{"formula": "amorphous In-Ga oxide (In:Ga = 1:2)", "case": "O atom (of a hydroxyl; neighbours Ga at 1.97 Å (which has 4 O), In at 2.21 Å (6 O), In at 2.42 Å (6 O); H at 0.995 Å; 1.0 Å from the defect) at interstitial H (charge +1; as a hydroxyl; nearest metals Ga at 2.3 Å, In at 2.6 Å, In at 2.6 Å, Ga at 2.7 Å and Ga at 2.7 Å)", "xc": "r2SCAN ΔSCF", "remark": "a learned potential made the glass; without the cell's charged background, about 0.2 eV higher per unit of positive charge", "O 1s core-level binding energy shift relative to the O average in the defect-free film [eV]": 1.26}
{"formula": "amorphous mixed oxide of indium, gallium and zinc in the atomic proportions 2:1:2", "case": "O atom (neighbours Zn at 1.96 Å (which has 4 O), Zn at 2.09 Å (4 O), In at 2.18 Å (5 O), In at 2.20 Å (5 O)), defect-free, quenched sample 5", "xc": "LAK ΔSCF on r2SCAN geometries", "remark": "not checked against measurements; a learned potential made the glass", "O 1s core-level binding energy shift relative to the O average in the defect-free film [eV]": -0.21}
{"formula": "SiO2(101) (α-cristobalite, single SiOH: 4.9 nm⁻²)", "case": "O atom (in C6H16O4V; bonded to H and V; accepting 2 H bonds from O, donating an H bond to O; one of 2 alike) of the adsorbed product of the step O-VO(OiPr)2* + H2O → O-V(OH)2(OiPr)2* (earlier: VO(OiPr)3 binds at O-H and loses OiPr as iPrOH), coverage 0.61 per nm²", "xc": "HSE06 ΔSCF on r2SCAN+rVV10 geometries", "remark": "not checked against measurements; the product may have lower forms", "core-level O 1s binding-energy shift (relative to O bonded to V in gaseous VO(OiPr)3) [eV]": 0.69}
{"formula": "all-amorphous HfO2-on-InGaZn4O7 stack", "case": "O atom (bonded to 3 Zn at 1.97 to 2.08 Å and 1 Hf at 2.12 Å; 2.9 Å from the defect's centre; 0.7 Å into the amorphous InGaZn4O7 from the interface) at an O vacancy (charge +2; 2.7 Å into the amorphous InGaZn4O7 from the interface) in a stack", "xc": "HSE06 ΔSCF", "remark": "atoms' shifts narrowly missed their lab check; one small model of the interface; includes a wider rearrangement of the stack", "ΔBE (O 1s, same atom, with defect minus without) [eV]": 0.61}
{"formula": "amorphous Al2O3 on amorphous InGaZnO4", "case": "O atom (bonded to 4 Al at 1.77 to 2.11 Å; 4.1 Å from the defect's centre; 4.5 Å into the amorphous Al2O3 from the interface) at an O vacancy (charge +2; 0.4 Å into the amorphous Al2O3 from the interface) in a stack", "xc": "PBEsol ΔSCF on HSE06 geometries", "remark": "atoms' shifts narrowly missed their lab check; one small model of the interface; includes a wider rearrangement of the stack; an unsure alignment; atoms move off their sites", "ΔBE(O 1s) vs. the interior mean of defect-free amorphous Al2O3 [eV]": 0.77, "O 1s initial-state shift with respect to the average binding energy in the interior of the amorphous Al2O3 without the defect [eV]": 0.82, "final-state relaxation component of the oxygen 1s photoemission shift from the average line inside the amorphous Al2O3 before the defect is introduced [eV]": -0.05}
{"formula": "amorphous In-Ga oxide (In:Ga = 1:5)", "case": "O atom (neighbours Ga at 1.88 Å (which has 3 O), Ga at 1.91 Å (5 O), In at 2.03 Å (6 O); 3.67 Å from the defect) at an O vacancy holding one H (charge -1; as H on metal; the missing O was bonded to 3 Ga; nearest metals Ga at 1.4 Å, Ga at 1.9 Å, Ga at 2.0 Å, Ga at 3.2 Å and Ga at 3.5 Å)", "xc": "HSE06 ΔSCF on r2SCAN geometries", "remark": "not checked against measurements; a learned potential made the glass; metals trap two of the electrons, and in HSE06 such forms are almost never as stable as charge +1; without the cell's charged background, about 0.2 eV higher per unit of positive charge", "O 1s core-level binding energy shift relative to the O average in the defect-free film [eV]": -0.50}
{"formula": "amorphous Si3N4 slab terminated by NH2 (4.3 nm⁻²) and NH (4.3 nm⁻²)", "case": "O atom (in a molecule with no bond to the surface; bonded to H and C; accepting an H bond from N, donating an H bond to N) of intact adsorbed EtOH, coverage 0.86 per nm²", "xc": "PBEsol ΔSCF on r2SCAN+rVV10 geometries", "remark": "not checked against measurements; one small patch, and a learned potential made the glass; the surface is metastable, as it has a lower form", "O 1s core-level binding-energy shift from O bonded to H and C in ethanol vapor [eV]": -2.44}
{"formula": "monoclinic HfO2(001) after amination, with bridge-bonded NH2 at 3.8 nm⁻² and bridge-bonded OH at 3.8 nm⁻²", "case": "O atom (bonded to H and C, and to Hf of the surface; accepting an H bond from N, donating an H bond to O) of intact adsorbed MeOH, coverage 0.95 per nm²", "xc": "r2SCAN ΔSCF on r2SCAN+rVV10 geometries", "remark": "not checked against measurements; the surface is metastable, as it has a lower form", "O 1s core-electron binding energy shift (ΔCEBE) relative to O bonded to H and C in an isolated methanol molecule [eV]": -0.95, "initial-state part of the O 1s shift (relative to O bonded to H and C in gaseous MeOH) [eV]": 1.14, "final-state (screening) part of the O 1s shift (relative to O bonded to H and C in gaseous MeOH) [eV]": -2.09}